- Nd2W3O12 (space group C2/c, #15): r²SCAN shifted to the HSE06 gap long-wavelength refractive index 1.99, high-frequency relative permittivity 3.97, refractive index n (λ = 589 nm) 2.03, long-wavelength Δn 0.057, Δn at 589 nm 0.062, V-number 35
- Ag2Au6Sn (space group C2/m, #12): r2SCAN reflectance (λ = 450 nm) 58 %, reflectance (λ = 550 nm) 71 %, reflectance (λ = 633 nm) 78 %, reflectance (λ = 650 nm) 78 %